Calculated properties

RbNaTaBr6 (P-31c) | r2SCAN+rVV10 | net moment: 0.11 μB per atom